Calculated properties

r2SCAN+U run on Li2CrO2 [Immm] finished: E_hull = 57 meV per atom, ρ_calc = 3.24 g/cm3